Calculated properties

Hf2Ir3Al9 (Cmcm) | r²SCAN | free-carrier plasma frequency 1.31 eV | rms band velocity at the Fermi level 3.38 ×10⁵ m/s | electrical resistivity times electron MFP 106 ×10⁻¹⁶ Ω m² | minimum plasma frequency 1.22 eV | largest principal plasma frequency 1.44 eV | ρ × λ (best axis) 87.8 ×10⁻¹⁶ Ω m²
Na3AsS3 (sodium thioarsenite) (P2_13) | r²SCAN | splitting of the top two valence bands 0.00 eV
Sr3Pd6Ga2 (Im-3m) | r²SCAN | abs(CQ) for Pd 166 MHz | highest zero-field quadrupole resonance frequency of the Pd nuclei 48.9 MHz | electric field gradient Vzz at Ga 10.4 ×10²¹ V/m² | asymmetry parameter η of the Ga EFG tensor 0.00 | abs(CQ) for Ga 43.0 MHz | highest zero-field quadrupole resonance frequency of the Ga nuclei 21.5 MHz
Zr3C2 (C2/m) | r²SCAN (remark: metallic, and in good metals electrons carry most of the heat) | κel at 300 K from the Wiedemann–Franz relation 32 W/mK | B/G 1.48 | compressional wave velocity 7.01 km s⁻¹ | transverse acoustic velocity 4.18 km s⁻¹ | mean sound speed 4.63 km s⁻¹ | θD 550 K | minimum lattice thermal conductivity 1.4 W/mK
Ba6AgIn2N (P2_1/c) | r²SCAN | orbital-resolved DOS at EF for Ba 5d (eV⁻¹ per Ba atom) 0.34 | orbital-resolved DOS at EF for Ag 4d (eV⁻¹ per Ag atom) 0.011 | orbital-resolved DOS at EF for In 5s (eV⁻¹ per In atom) 0.014 | orbital-resolved DOS at EF for In 5p (eV⁻¹ per In atom) 0.85 | orbital-resolved DOS at EF for N 2p (eV⁻¹ per N atom) 0.055
Zr5Rh4Pd (P4/mmm) | r²SCAN (remark: metallic, and in good metals electrons carry most of the heat) | B/G 6.75 | compressional wave velocity 4.73 km s⁻¹ | transverse acoustic velocity 1.66 km s⁻¹ | mean sound speed 1.89 km s⁻¹ | θD 215 K | minimum lattice thermal conductivity 0.66 W/mK
Li10Zn3Ge4O16 (P1) | r²SCAN | occupation n_2p per O atom 5.2 | occupied O 2p band center relative to the valence band maximum -1.90 eV
RbCd(SO4)2 (P-3) | r²SCAN | occupation n_2p per O atom 4.9 | barycentre of the filled part of the O 2p band referenced to the Fermi energy -2.73 eV
Sr2SnSb4 (P-4m2) | r2SCAN+rVV10 | L* (CIELAB colour) 64 | a* 8 | colour coordinate b* -13 | CIELAB chroma C* 15
Sc3HfGeSi7 (Pmm2) | r²SCAN | C11 249 GPa | C12 76.4 GPa | C13 45.7 GPa | C22 198 GPa | C23 70.4 GPa | C33 121 GPa
Sr2Zn3Al (Fmmm) | r²SCAN | electric field gradient Vzz at Al 1.63 ×10²¹ V/m² | asymmetry parameter η of the Al EFG tensor 0.24 | abs(CQ) for Al 5.79 MHz | highest zero-field quadrupole resonance frequency of the Al nuclei 1.72 MHz
Ta2Pd9Zn (P4/mmm) | r²SCAN | average Bader charge of Ta 1.63 e | average Bader charge of Pd -0.42 e | average Bader charge of Zn 0.50 e
NaPuMo2O8 (I-4) | r²SCAN | ΔHf -2.5 eV atom⁻¹
CaMg2Au2Al2 (R-3m) | r²SCAN | C11 157 GPa | C12 52.6 GPa | C13 40.5 GPa | C33 61.1 GPa | C44 32.7 GPa | C14 -1.7 GPa
Rb3Au7 (Cmmm) | r²SCAN | C11 71.0 GPa | C12 37.2 GPa | C13 31.1 GPa | C22 75.6 GPa | C23 62.8 GPa | C33 97.3 GPa
ordered Hf0.5Zr0.5Ni (Amm2) | r²SCAN | spectral width of the hyperbolic regime 0.00 eV | average interband contribution to Im(ε) in the 800–2500 nm range 45